Calculations on a Ga atom (neighbours O at 1.85, 1.88 and 1.88 Å; H at 1.55 Å; nearest metal Zn at 3.09 Å; 1.55 Å from the defect) at an O vacancy holding one H (charge -1; as H on metal; the missing O was bonded to 1 Ga and 2 Zn; nearest metals Ga at 1.6 Å, Zn at 2.4 Å, Zn at 2.8 Å, Zn at 3.3 Å and Ga at 3.3 Å) in low-density a-InGaZnO4 model with ρ = 5.53 g·cm⁻³ with LAK on r²SCAN geometries (remark: such values missed their lab check; a learned potential made the glass; metals trap two of the electrons, and in HSE06 such forms are almost never as stable as charge +1) yield a ⁷¹Ga quadrupole coupling constant (C_Q) of -24.9 MHz and an EFG asymmetry parameter η of 0.04.
Calculations on interstitial hydrogen in amorphous indium gallium zinc oxide (In:Ga:Zn = 1:2:1) (171-atom sample no. 1) with DD-PBE0 (remark: a learned potential made the glass; the activation energy is too high, to judge by measurements) yield a long-range migration barrier from the lowest-energy site, charge state +1 of 1.35 eV.
With B2GP-PLYP-D3(BJ)//ωB97X-D3(BJ), we obtain for the gas-phase dissociation SnEt2Cl2 → SnEt2Cl + Cl (remark: not checked against measurements) a 0 K bond dissociation energy of 4.03 eV.
Calculations on an antiparallel bilayer of GaSe-type AlS on H-MoTe2 in AbA BaaB stacking (sites lettered from the bottom, anions in capitals, strained to a common lattice) with rev-vdW-DF2 (remark: not checked against measurements) yield a valence band edge referenced to the upper vacuum level of -5.087 eV and an EC − E_vac,top of -4.320 eV.
Calculations on gaseous SbCl2(OMe) (name: dichloro(methoxo)antimony) with ωB97M-V//ωB97X-D3(BJ) yield a Cl 3p character of the vertically ionized orbital of 44 %, a Sb 5p character of the vertically ionized orbital of 25 %, a Sb 5s character of the vertically ionized orbital of 18 %, an O 2p character of the vertically ionized orbital of 7 % and a root-mean-square radius of the orbital emptied on vertical ionisation of 2.1 Å.
Calculations on the band of the bend of OH bonded to Al (mixed with the antisymmetric Al-O stretch of OH bonded to three Al; bend of OH bonded to three Al; 7 modes per cell) on hydroxylated α-Al2O3(0001), with 5.1 terminal OH and 5.1 bridging OH per nm² (1.4 nm² cell) with r²SCAN+rVV10 (remark: such values missed their lab check in r2SCAN+rVV10) yield a harmonic vibrational frequency (intensity-weighted average) of 665 1/cm.
With HSE06 on r²SCAN geometries, we obtain for an In atom (bonded to 5 O; 3.09 Å from the defect) at interstitial H (charge -1; as H on metal; nearest metals In at 1.9 Å, In at 2.0 Å, Ga at 2.8 Å, In at 3.0 Å and In at 3.1 Å) in amorphous In-Ga-Zn oxide (In:Ga:Zn = 4:1:1) (remark: such values missed their lab check, which had only other elements; a learned potential made the glass; usually not the lowest form at this charge) a ¹¹⁵In quadrupolar coupling constant C_Q of -182 MHz.
With B2GP-PLYP-D3(BJ)//ωB97X-D3(BJ), we obtain for the gas-phase ion-pair formation e⁻ + MgCp(NHMe) → Mg(NHMe)⁺ + Cp⁻ + e⁻ (remark: not checked against measurements) a thermodynamic threshold (T = 0 K) of 8.75 eV.
Calculations on the reaction SiMe3(NMe2) → C5H14NSi* + H* (by C-H scission, on the surface's metal atoms; SiMe3(NMe2) = (dimethylamino)trimethylsilane) on Cu(100), with half a layer of Cl in fourfold hollows (c(2×2)) (1.01 nm² cell) with rev-vdW-DF2//r²SCAN+rVV10 (remark: r2SCAN+rVV10 missed its lab check on barriers) yield an ETS − EIS, with the adsorbed state as initial state (IS) of 1.51 eV and a transition-state energy relative to the separated reactants of 0.96 eV.
With r²SCAN with spin–orbit coupling, we obtain for ZnPd5P in P4/mmm (remark: not checked against measurements) a squared Drude plasma frequency (ħω_p)² along a of 19.2 eV² and a squared Drude plasma frequency (ħω_p)² along c of 25.1 eV².
With ωB97M-V//ωB97X-D3(BJ), we obtain for Cl⁻ formation from gas-phase LaCl3(NH3)⁻ by neutral loss of LaCl2(NH3) (remark: not checked against measurements) a dissociation energy at 0 K of 2.71 eV.
With r²SCAN-D4//ωB97X-D3(BJ), we obtain for the gas-phase addition pathway from WO2Cl2 + Si2H6 to W(SiH3O)2Cl2 (remark: not checked against measurements; strong spin-orbit coupling is left out) an enthalpy of reaction at 298 K of -39.3 kJ mol⁻¹.